Relaxed structures from a DFT study of these cases:
- C on O's site with added H near the interface of amorphous Al2O3 on amorphous InGaZn4O7
- C on O's site near the interface of amorphous Al2O3 on amorphous InGaZn4O7

They can include metastable forms and reference structures, such as a clean host or a free molecule. Learned potentials proposed many of the starting structures, and made any amorphous part.

A periodic cell (Al52CGa11In11O154Zn44, charge +3, net moment 1 μB), relaxed in r2SCAN:
273
Lattice="11 0 0 0 11 0 0 0 25.5228" pbc="T T T"
O 2.201 0.302 0.03
Al 3.633 1.343 0.016
Zn 3.591 4.368 0.019
Zn 0.557 1.292 0.16
O 5.538 3.89 0.153
O 8.566 7.74 0.198
Al 10.689 4.567 0.329
Zn 2.335 6.893 0.269
Zn 10.539 7.888 0.367
Zn 5.099 8.632 0.37
Ga 6.658 0.491 0.493
In 7.541 5.811 0.611
O 7.01 9.721 0.607
O 3.219 8.797 0.768
Zn 8.642 2.302 1.369
O 3.013 5.573 1.432
O 6.028 7.185 1.438
O 3.977 1.891 1.677
O 10.432 1.538 1.831
O 7.759 3.974 2.009
O 6.894 1.36 2.115
O 10.846 4.46 2.139
O 0.868 7.587 2.075
In 7.742 8.448 2.136
In 5.713 3.169 2.231
Zn 4.482 6.483 2.355
Zn 1.371 5.701 2.533
Zn 2.361 8.852 2.568
O 8.688 6.621 2.658
Zn 10.675 10.873 2.767
Ga 3.083 0.933 2.981
O 9.531 9.34 3.036
O 1.683 10.675 2.976
Zn 0.362 2.75 3.143
O 4.872 4.818 3.32
Zn 10.475 7.628 3.437
In 8.992 4.753 3.539
O 3.82 7.883 3.59
O 6.988 9.55 3.745
O 4.434 10.941 3.749
Zn 6.387 0.549 3.799
O 2.178 2.382 3.813
O 1.961 5.454 4.43
Zn 5.19 9.031 4.395
O 5.436 2.404 4.458
In 3.43 3.832 4.634
O 10.221 3.347 4.708
Ga 8.694 9.967 4.694
O 10.342 0.104 4.835
Zn 5.725 5.742 4.795
O 1.03 8.45 4.772
O 9.98 6.346 5.01
Zn 2.653 7.276 5.039
Zn 1.215 10.423 4.965
O 7.543 4.919 5.126
O 7.732 0.443 5.401
O 6.383 7.354 5.547
Zn 4.418 0.715 5.591
In 0.364 4.866 5.725
Ga 8.164 6.82 5.695
Zn 9.467 1.576 5.883
O 8.93 8.591 6.01
O 2.549 0.298 6.098
In 6.508 3.251 6.146
O 4.691 4.597 6.104
O 5.044 9.845 6.192
In 10.925 8.141 6.494
O 1.786 3.608 6.656
O 3.369 7.737 6.77
Zn 1.544 1.668 6.873
Zn 6.652 10.819 6.913
O 5.489 1.535 7.132
O 8.26 2.503 7.224
Zn 5.434 8.17 7.174
Zn 3.035 9.675 7.265
O 0.692 6.331 7.356
O 10.777 1.404 7.528
C 8.46 5.834 7.549
O 9.341 5.008 7.623
O 1.029 9.371 7.681
Zn 4.634 5.096 7.95
Zn 2.44 6.946 8.217
O 6.34 4.168 8.314
O 6.662 9.601 8.417
Zn 9.823 2.748 8.507
Ga 1.95 3.821 8.501
Zn 4.218 1.255 8.565
O 5.398 6.821 8.581
Zn 0.19 10.809 8.597
Zn 6.946 2.368 8.749
O 2.534 2.133 8.902
O 3.845 10.377 8.935
Zn 10.763 5.852 8.996
O 3.048 5.135 9.105
Zn 7.01 5.797 9.102
O 0.272 3.989 9.348
O 9.556 10.341 9.641
In 8.097 8.886 9.678
O 5.724 1.435 9.967
O 2.645 7.671 9.989
O 8.615 2.299 10.077
Zn 5.601 10.353 10.074
O 1.154 0.033 10.297
O 10.611 7.114 10.337
Zn 4.796 7.377 10.277
O 7.678 7.039 10.384
In 2.822 9.725 10.696
Ga 8.649 0.565 10.789
In 2.136 1.749 11.006
Ga 1.251 7.292 11.15
O 7.324 10.333 11.182
Zn 3.452 5.078 11.289
O 4.774 8.989 11.3
Ga 5.365 2.481 11.431
Ga 8.303 3.561 11.447
O 6.54 3.958 11.357
Zn 0.372 4.402 11.411
Zn 10.794 10.06 11.433
O 3.682 3.197 11.489
O 9.514 4.895 11.665
O 3.513 0.397 11.818
Zn 9.065 6.931 11.756
O 4.886 6.216 11.905
O 1.235 8.886 12.027
O 1.698 5.724 12.054
O 9.77 0.514 12.202
O 0.703 2.693 12.171
O 9.424 8.724 12.522
Zn 6.39 5.401 12.792
O 8.399 2.566 13.001
Zn 4.761 7.918 13.009
Zn 7.782 9.66 13.029
O 5.645 1.611 13.126
Ga 10.204 2.025 13.229
Al 4.129 0.525 13.44
O 8.022 6.267 13.545
Zn 0.005 8.616 13.672
Zn 9.652 5.302 13.805
O 2.993 7.528 13.834
Al 1.989 6.063 14.037
Zn 4.314 3.275 14.144
O 0.171 6.685 14.124
O 6.408 8.374 14.057
Ga 7.026 2.406 14.224
Zn 1.622 2.66 14.184
O 2.721 4.415 14.203
O 3.236 1.653 14.339
O 6.174 4.11 14.316
O 4.243 9.957 14.322
O 0.269 1.222 14.414
O 10.464 3.712 14.361
O 7.217 10.707 14.574
O 1.239 9.61 14.822
Al 2.858 8.893 14.943
Al 7.596 7.335 14.957
Al 5.813 9.792 15.26
Al 0.376 10.978 15.575
O 7.793 1.901 15.807
O 9.132 7.806 15.769
O 1.711 5.982 15.897
O 9.705 10.409 15.925
Al 8.129 0.19 15.999
O 4.3 5.71 15.984
Al 0.092 6.755 15.988
Al 10.746 3.777 16.101
Al 2.904 4.48 16.143
Al 5.875 4.807 16.076
O 1.478 3.247 16.233
O 4.627 3.262 16.169
O 6.782 6.407 16.172
O 5.35 0.165 16.541
O 10.064 5.413 16.515
O 3.19 8.384 16.581
O 6.47 8.924 16.67
O 7.383 4.178 16.978
Al 9.733 8.965 16.972
O 0.884 0.532 17.077
Al 4.849 1.79 17.123
O 0.336 8.194 17.05
O 9.84 2.879 17.24
Al 3.561 6.503 17.44
Al 1.616 1.991 17.53
Al 7.952 2.55 17.562
Al 8.574 5.341 17.554
O 7.75 0.034 17.737
Al 6.447 7.466 17.779
Al 1.923 8.639 17.837
O 3.287 1.53 17.921
O 3.037 4.751 17.909
Al 6.102 10.259 17.986
O 6.174 2.342 18.217
O 5.078 6.508 18.414
O 7.822 6.615 18.523
O 2.45 7.195 18.63
O 9.474 9.43 18.66
O 2.234 10.035 18.823
O 1.097 2.946 18.911
O 5.944 8.808 19.036
O 8.791 1.913 19.112
Al 10.211 3.07 19.113
O 9.191 4.579 19.096
Al 3.339 0.343 19.245
O 5.103 0.142 19.317
Al 8.954 0.149 19.254
Al 2.512 4.189 19.476
Al 5.752 3.103 19.736
O 3.947 3.114 20.085
O 6.481 4.697 20.058
O 1.141 5.291 20.067
Al 5.211 5.928 20.086
O 0.732 8.406 20.116
Al 10.004 8.507 20.061
Al 8.197 5.624 20.155
O 10.68 0.247 20.254
Al 2.025 6.958 20.333
Al 1.194 10.139 20.408
O 9.329 7.001 20.466
O 3.581 5.584 20.628
Al 5.03 8.649 20.558
O 7.756 10.791 20.554
O 2.453 0.428 20.78
Al 6.111 0.35 20.87
O 10.545 3.024 20.947
O 3.302 8.343 20.97
O 5.899 2.072 21.157
O 5.862 7.171 21.178
Al 0.585 4.355 21.423
Al 10.749 1.419 21.669
O 9.537 9.185 21.653
O 5.295 9.984 21.654
Al 4.235 2.633 21.841
O 2.204 3.75 22.049
O 8.391 5.54 22.026
O 1.832 6.634 22.137
Al 9.033 7.291 22.195
Al 8.403 10.47 22.229
O 0.968 10.053 22.346
O 9.238 1.114 22.517
Al 3.296 5.341 22.504
Al 2.358 0.31 22.572
Al 2.967 8.08 22.739
O 3.961 1.146 22.778
O 4.716 4.087 22.803
O 1.068 1.599 22.947
O 6.837 0.317 22.989
O 10.81 4.795 22.974
O 7.639 7.932 23.012
Al 5.974 7.229 23.073
O 4.21 6.843 23.158
Al 8.974 4.562 23.33
O 10.432 7.488 23.297
O 7.564 3.374 23.39
Al 10.621 9.314 23.361
Al 5.074 10.564 23.381
Al 7.902 1.654 23.533
O 3.264 9.845 23.496
Al 0.817 6.348 23.648
Al 1.641 3.253 23.77
O 8.966 9.941 23.904
Al 6.049 4.211 23.97
O 2.297 5.097 24.096
O 5.772 8.872 24.101
O 6.525 5.88 24.195
O 1.925 7.87 24.216
Al 7.709 8.879 24.561
O 3.022 2.728 24.747
Al 2.131 9.562 25.013
O 5.062 0.405 25.086
O 0.4 3.138 25.117
O 9.081 4.731 25.118
O 0.303 9.559 25.085
O 8.026 1.463 25.263
O 0.366 6.128 25.432

A periodic cell (Al52CGa11In11O154Zn44, charge +4), relaxed in r2SCAN:
273
Lattice="11 0 0 0 11 0 0 0 25.5228" pbc="T T T"
Al 3.62 1.291 0.028
O 0.332 6.071 0.024
O 2.201 0.246 0.099
Zn 0.511 1.196 0.06
O 5.491 3.776 0.149
Zn 3.542 4.215 0.119
O 8.62 7.758 0.23
Al 10.615 4.498 0.302
Ga 6.665 0.475 0.487
Zn 10.601 7.873 0.485
Zn 5.193 8.776 0.454
In 7.552 5.832 0.639
O 7.051 9.714 0.646
O 3.294 8.763 0.727
O 3.114 5.707 1.25
Zn 8.673 2.212 1.377
O 6.022 7.244 1.428
O 3.974 1.847 1.687
O 10.459 1.447 1.782
O 7.78 3.841 1.997
O 6.881 1.304 2.122
O 10.858 4.391 2.106
Zn 1.329 5.827 2.06
In 5.741 3.133 2.214
In 7.801 8.394 2.183
Zn 4.53 6.468 2.34
O 0.762 7.678 2.251
O 8.461 6.446 2.55
Zn 2.4 8.78 2.464
Zn 10.757 10.777 2.68
Ga 3.058 0.883 2.973
O 1.715 10.56 3.049
Zn 0.398 2.684 3.075
O 9.578 9.267 3.119
O 4.938 4.815 3.299
In 9.034 4.692 3.449
O 3.877 7.888 3.571
Zn 6.354 0.564 3.805
O 2.193 2.333 3.81
Zn 10.634 7.719 3.832
O 7.029 9.571 3.753
O 4.411 10.919 3.809
O 2.016 5.462 4.267
Zn 5.198 9.08 4.306
O 5.355 2.375 4.464
In 3.449 3.84 4.602
Ga 8.721 10.161 4.583
O 10.35 0.223 4.71
O 10.263 3.298 4.659
Zn 5.868 5.684 4.769
Zn 2.68 7.218 4.905
O 9.915 6.226 4.972
Zn 1.126 10.382 5.04
O 7.618 4.642 5.126
O 1.027 8.383 5.144
O 7.718 0.563 5.375
In 0.466 4.813 5.54
Zn 4.353 0.811 5.562
O 6.729 7.136 5.678
Zn 9.556 1.698 5.815
Ga 8.31 6.217 5.963
O 4.762 4.595 6.065
O 8.928 8.951 6.133
O 2.534 0.158 6.223
In 6.516 3.13 6.152
O 5.261 9.702 6.164
O 1.923 3.577 6.531
O 3.154 7.83 6.783
Zn 6.705 10.888 6.941
Zn 1.707 1.687 7.025
O 5.423 1.478 7.11
In 1.089 7.911 7.207
Zn 6.029 8.167 7.176
C 9.544 9.047 7.226
Zn 3.601 9.738 7.188
O 8.295 2.461 7.273
O 10.737 9.599 7.266
O 0.743 5.88 7.384
O 10.84 1.482 7.457
O 8.636 6.176 7.762
Zn 4.692 4.875 7.941
Ga 1.817 4.141 8.336
O 6.392 4.101 8.295
O 6.826 9.592 8.432
Zn 9.81 2.754 8.504
O 5.387 6.856 8.549
Zn 4.195 1.4 8.649
Zn 3.46 7.081 8.591
Zn 10.979 0.084 8.735
Zn 10.254 5.775 8.702
Zn 7.03 2.356 8.831
O 2.513 2.38 8.886
Zn 7.151 5.716 8.936
O 3.949 10.459 8.937
O 3.165 5.175 9.079
O 0.116 4.046 9.218
O 1.942 8.101 9.248
In 8.579 8.59 9.185
O 9.519 10.377 9.816
O 5.708 1.496 9.956
O 10.266 7.236 10.001
O 8.633 2.268 10.148
Zn 5.706 10.278 10.059
O 1.166 0.113 10.229
O 7.535 7.109 10.309
Zn 5.613 7.351 10.5
In 2.797 9.754 10.607
Ga 0.961 7.372 10.7
Ga 8.518 0.517 10.916
In 2.152 1.855 10.981
Zn 0.317 4.43 11.247
Zn 3.439 5.17 11.25
O 4.627 8.846 11.167
Ga 5.38 2.531 11.434
O 6.558 3.994 11.368
O 1.608 5.832 11.438
O 7.142 10.443 11.367
Ga 8.319 3.586 11.463
Zn 10.788 10.133 11.482
O 3.704 3.277 11.56
O 9.482 4.982 11.64
Zn 8.89 6.98 11.749
O 3.487 0.409 11.752
O 1.193 8.812 11.815
O 4.926 6.21 11.97
O 0.633 2.746 12.101
O 9.719 0.501 12.294
O 9.431 8.674 12.562
Zn 6.399 5.362 12.876
O 8.389 2.631 13.041
Zn 4.701 7.943 13.005
O 5.626 1.643 13.121
Zn 7.78 9.649 13.052
Ga 10.181 2.054 13.228
Al 4.104 0.578 13.379
O 8.026 6.27 13.584
Zn 0.09 8.521 13.579
Zn 9.716 5.36 13.78
O 2.987 7.595 13.898
Zn 4.252 3.333 14.072
O 6.365 8.367 14.063
O 3.161 1.727 14.206
Ga 6.999 2.389 14.239
Zn 1.552 2.752 14.166
O 2.652 4.498 14.231
O 0.288 6.658 14.238
O 4.231 10.025 14.279
O 0.232 1.296 14.449
O 10.482 3.757 14.373
O 6.125 4.089 14.36
Al 2.101 6.169 14.389
O 7.19 10.7 14.602
O 1.203 9.664 14.7
Al 2.835 9.025 14.943
Al 7.565 7.346 14.992
Al 5.775 9.8 15.267
Al 0.332 10.983 15.532
O 7.75 1.899 15.832
O 9.1 7.786 15.833
O 9.673 10.421 15.934
Al 8.095 0.189 16.02
O 4.251 5.664 16.029
Al 10.717 3.764 16.123
Al 5.854 4.801 16.096
Al 0.083 6.766 16.097
O 4.537 3.218 16.164
Al 2.951 4.341 16.247
O 1.766 6.05 16.153
O 6.725 6.405 16.182
O 1.457 3.236 16.274
O 5.307 0.155 16.559
O 10.066 5.404 16.575
O 3.155 8.538 16.57
O 6.409 8.908 16.683
O 0.908 0.47 17.037
O 7.358 4.178 16.991
Al 9.709 8.989 16.988
O 0.324 8.253 17.061
Al 4.809 1.767 17.15
O 9.812 2.859 17.257
Al 3.462 6.411 17.493
Al 1.57 1.943 17.553
Al 7.92 2.549 17.58
Al 8.545 5.343 17.58
O 7.71 0.01 17.756
Al 6.38 7.447 17.797
Al 1.923 8.687 17.836
O 3.252 1.526 17.962
O 3.045 4.668 18.003
Al 6.058 10.235 18.002
O 6.132 2.353 18.226
O 5.011 6.489 18.445
O 7.76 6.598 18.55
O 2.412 7.22 18.639
O 9.45 9.425 18.685
O 1.051 2.892 18.946
O 2.206 10.043 18.879
O 8.759 1.894 19.128
Al 10.172 3.059 19.138
O 9.143 4.561 19.116
O 5.898 8.784 19.064
O 5.085 0.139 19.339
Al 8.917 0.13 19.27
Al 3.318 0.347 19.293
Al 2.46 4.12 19.555
Al 5.716 3.088 19.758
O 6.431 4.686 20.088
O 1.095 5.278 20.074
Al 5.158 5.911 20.12
O 0.695 8.386 20.142
Al 9.969 8.49 20.082
O 3.913 3.067 20.156
Al 8.151 5.611 20.176
O 10.663 0.234 20.297
Al 1.963 6.946 20.339
Al 1.172 10.117 20.442
O 9.299 6.979 20.487
Al 4.981 8.631 20.584
O 7.739 10.76 20.575
O 3.532 5.562 20.673
O 2.433 0.415 20.828
Al 6.1 0.321 20.894
O 10.494 3.04 20.978
O 3.253 8.32 20.986
O 5.904 2.051 21.178
O 5.764 7.147 21.26
Al 0.502 4.4 21.458
Al 10.716 1.43 21.678
O 9.518 9.157 21.683
O 5.256 9.967 21.669
Al 4.272 2.586 21.885
O 8.341 5.526 22.04
O 2.103 3.756 22.064
O 1.776 6.617 22.171
Al 9.021 7.266 22.226
Al 8.402 10.461 22.247
O 1 9.948 22.377
O 9.209 1.115 22.524
Al 3.212 5.3 22.506
Al 2.349 0.273 22.603
Al 2.823 8.127 22.719
O 3.953 1.12 22.826
O 4.658 4.074 22.833
O 6.816 0.296 22.992
O 1.035 1.536 22.971
O 10.75 4.804 23.023
Al 5.943 7.241 23.136
O 7.631 7.885 23.067
Al 8.92 4.54 23.334
O 4.113 6.877 23.306
O 7.503 3.361 23.386
O 10.407 7.465 23.351
Al 10.61 9.279 23.402
Al 5.067 10.525 23.402
Al 7.864 1.648 23.529
O 3.246 9.823 23.528
Al 1.586 3.212 23.77
Al 0.786 6.339 23.767
O 8.966 9.941 23.918
Al 6.003 4.191 24.001
O 2.271 5.077 24.121
O 5.778 8.875 24.125
O 6.432 5.869 24.257
O 1.868 7.853 24.261
Al 7.744 8.86 24.596
O 2.949 2.662 24.765
O 5.054 0.351 25.114
O 0.327 3.076 25.081
O 9.012 4.702 25.112
Al 2.12 9.515 25.058
O 0.291 9.575 25.128
Zn 3.214 6.808 25.183
O 8.017 1.445 25.253

A periodic cell (Al52CGa11In11O154Zn44, charge +4), relaxed in r2SCAN:
273
Lattice="11 0 0 0 11 0 0 0 25.5228" pbc="T T T"
Al 3.618 1.334 0.047
Zn 3.58 4.369 0.042
O 2.184 0.295 0.077
Zn 0.558 1.335 0.101
O 5.567 3.961 0.135
Zn 2.403 6.849 0.186
Al 10.639 4.604 0.317
O 8.553 7.642 0.307
Zn 10.576 7.899 0.323
In 7.336 5.691 0.442
Zn 5.11 8.636 0.403
Ga 6.653 0.5 0.512
O 3.234 8.784 0.744
O 6.999 9.714 0.669
Zn 8.631 2.378 1.341
O 2.994 5.59 1.452
O 6.065 7.131 1.488
O 3.986 1.896 1.698
O 10.442 1.673 1.798
O 7.735 4.109 1.946
O 6.891 1.436 2.117
O 10.736 4.572 2.145
O 0.862 7.656 2.055
In 7.796 8.416 2.127
In 5.665 3.222 2.257
Zn 4.471 6.471 2.426
Zn 1.329 5.772 2.539
Zn 2.414 8.896 2.526
Zn 10.813 0.03 2.705
O 9.511 9.593 2.909
Ga 3.115 0.949 3.042
Zn 0.385 2.861 3.124
O 1.724 10.661 3.073
O 4.819 4.808 3.369
Zn 10.592 7.984 3.436
In 8.931 4.718 3.572
O 8.868 6.884 3.563
O 3.756 7.874 3.605
O 4.507 10.841 3.633
Zn 6.281 0.701 3.79
O 2.156 2.409 3.791
O 7.123 9.052 3.978
Zn 5.124 9.026 4.385
O 5.184 2.33 4.489
O 1.838 5.477 4.468
Ga 8.822 10.237 4.595
O 10.282 3.476 4.728
In 3.381 3.823 4.724
O 10.394 0.329 4.773
O 7.405 4.406 4.899
Zn 5.817 5.546 4.91
O 0.874 8.394 4.858
Zn 2.583 7.273 5.065
Ga 7.938 7.609 5.098
Zn 1.151 10.424 5.116
O 7.619 0.499 5.195
Zn 4.45 0.678 5.591
O 6.332 7.147 5.749
Zn 9.587 1.731 5.916
In 0.391 4.829 5.912
O 9.053 8.883 5.911
O 2.614 0.333 6.048
O 9.212 6.255 6.145
In 6.49 3.082 6.194
O 4.675 4.516 6.18
O 5.124 9.829 6.155
O 1.906 3.635 6.715
In 10.884 8.188 6.687
O 3.333 7.806 6.754
Zn 1.684 1.68 6.947
Zn 6.741 10.815 6.89
O 5.516 1.437 7.152
C 8.852 5.661 7.22
Zn 5.409 8.202 7.226
O 8.253 2.252 7.25
Zn 3.032 9.71 7.276
O 0.747 6.401 7.378
O 0.973 9.716 7.401
O 10.882 1.56 7.531
O 9.651 4.704 7.574
Zn 4.763 5 8.043
O 6.478 4.124 8.243
Zn 2.622 6.874 8.234
O 6.786 9.582 8.384
Zn 9.813 2.797 8.531
Zn 7.283 5.944 8.464
O 5.487 6.78 8.533
Zn 4.282 1.209 8.613
Ga 2.05 3.806 8.584
Zn 0.227 10.967 8.636
Zn 7 2.364 8.825
O 2.604 2.098 8.923
O 3.908 10.323 8.915
Zn 10.767 5.79 9.015
O 3.157 5.13 9.151
O 0.409 4.001 9.446
O 9.626 10.402 9.64
In 8.241 8.889 9.678
O 2.403 7.737 9.884
O 5.763 1.406 9.994
Zn 5.67 10.293 10.047
O 8.667 2.311 10.112
O 7.606 7.022 10.227
O 10.47 7.165 10.235
O 1.238 0.004 10.295
Zn 5.515 7.241 10.391
In 2.903 9.618 10.681
Ga 8.674 0.572 10.812
In 2.189 1.709 11.054
Ga 1.116 7.308 11.097
O 4.864 8.869 11.223
O 7.372 10.306 11.159
Zn 3.464 5.13 11.271
Ga 5.369 2.46 11.449
O 6.54 3.916 11.394
O 3.691 3.206 11.496
Ga 8.309 3.576 11.466
Zn 0.413 4.368 11.469
Zn 10.868 10.108 11.455
O 9.535 4.901 11.659
Zn 8.957 6.89 11.705
O 3.578 0.317 11.789
O 4.935 6.181 11.948
O 1.675 5.768 12.026
O 1.213 8.862 12.046
O 9.78 0.481 12.236
O 0.714 2.641 12.191
O 9.386 8.668 12.489
Zn 6.383 5.322 12.853
O 8.398 2.541 13.001
Zn 4.739 7.898 12.995
Zn 7.785 9.641 13.029
O 5.646 1.577 13.135
Ga 10.197 2.011 13.25
Al 4.141 0.496 13.428
O 8.007 6.244 13.533
Zn 10.965 8.594 13.659
Zn 9.664 5.318 13.795
O 2.992 7.525 13.834
Al 1.98 6.07 14.027
Zn 4.29 3.262 14.127
O 0.165 6.674 14.139
O 6.397 8.36 14.051
Ga 7.024 2.361 14.225
Zn 1.601 2.653 14.192
O 2.698 4.415 14.192
O 3.209 1.638 14.267
O 6.165 4.057 14.349
O 4.232 9.939 14.317
O 10.451 3.712 14.353
O 0.236 1.229 14.467
O 7.209 10.693 14.57
O 1.209 9.594 14.82
Al 7.583 7.317 14.946
Al 2.836 8.89 14.935
Al 5.803 9.769 15.245
Al 0.352 10.955 15.591
O 7.78 1.88 15.817
O 9.111 7.792 15.767
O 1.724 5.992 15.905
O 9.683 10.389 15.943
Al 8.111 0.17 16.007
O 4.295 5.697 15.977
Al 0.095 6.74 15.999
Al 10.722 3.758 16.095
Al 2.897 4.466 16.132
Al 5.859 4.787 16.083
O 1.459 3.24 16.233
O 4.574 3.244 16.162
O 6.779 6.385 16.167
O 5.328 0.154 16.531
O 10.057 5.399 16.519
O 3.171 8.388 16.577
O 6.449 8.911 16.664
O 7.36 4.16 16.995
Al 9.708 8.942 16.979
O 0.869 0.506 17.093
Al 4.82 1.776 17.115
O 0.314 8.182 17.061
O 9.819 2.865 17.245
Al 3.527 6.504 17.415
Al 1.586 1.979 17.525
Al 8.557 5.33 17.545
Al 7.927 2.531 17.565
O 7.72 0.024 17.747
Al 6.429 7.452 17.767
Al 1.904 8.64 17.827
O 3.259 1.52 17.919
O 3.017 4.751 17.898
Al 6.074 10.243 17.97
O 6.14 2.326 18.218
O 5.048 6.512 18.4
O 7.8 6.602 18.521
O 2.425 7.195 18.623
O 9.449 9.423 18.669
O 2.208 10.022 18.837
O 1.072 2.936 18.912
O 5.934 8.801 19.032
O 8.766 1.903 19.121
Al 10.185 3.06 19.111
O 9.178 4.574 19.098
Al 3.306 0.338 19.239
O 5.066 0.113 19.314
Al 8.925 0.138 19.257
Al 2.478 4.181 19.445
Al 5.716 3.104 19.727
O 3.906 3.115 20.069
O 6.449 4.695 20.059
O 1.125 5.28 20.067
Al 8.175 5.623 20.14
Al 5.186 5.936 20.069
O 0.705 8.396 20.14
Al 9.979 8.512 20.073
O 10.659 0.23 20.27
Al 2 6.955 20.322
Al 1.177 10.129 20.41
O 9.291 7.011 20.471
Al 5.003 8.664 20.542
O 3.561 5.597 20.628
O 7.735 10.791 20.574
Al 6.081 0.341 20.84
O 2.431 0.437 20.787
O 10.522 3.005 20.96
O 3.276 8.361 20.964
O 5.849 2.056 21.146
O 5.839 7.184 21.169
Al 0.571 4.335 21.414
Al 10.734 1.401 21.68
O 9.51 9.181 21.681
O 5.29 9.98 21.668
Al 4.174 2.616 21.811
O 8.377 5.522 22.011
O 2.183 3.739 22.06
O 1.809 6.637 22.133
Al 9.012 7.272 22.201
Al 8.369 10.46 22.251
O 0.958 10.046 22.354
Al 3.276 5.353 22.484
Al 2.341 0.306 22.576
O 9.235 1.085 22.552
Al 2.933 8.096 22.723
O 3.937 1.149 22.797
O 4.664 4.066 22.768
O 6.823 0.309 23.028
O 1.049 1.591 22.987
O 10.804 4.798 22.963
Al 5.936 7.25 23.036
O 7.632 7.885 23.063
O 4.176 6.868 23.152
Al 8.976 4.531 23.286
O 10.404 7.486 23.318
O 7.546 3.35 23.366
Al 10.596 9.316 23.353
Al 5.063 10.578 23.388
Al 7.893 1.638 23.547
O 3.253 9.852 23.507
Al 0.793 6.349 23.632
Al 1.642 3.269 23.78
Al 6.009 4.169 23.88
O 8.934 9.909 23.943
O 2.304 5.11 24.1
O 6.444 5.848 24.081
O 5.778 8.868 24.134
O 1.898 7.881 24.209
Al 7.688 8.844 24.593
O 3.01 2.73 24.784
Al 2.121 9.564 25.01
O 5.055 0.403 25.112
O 0.391 3.189 25.119
O 9.043 4.741 25.071
O 0.289 9.578 25.075
O 8.017 1.471 25.28
O 0.366 6.137 25.427
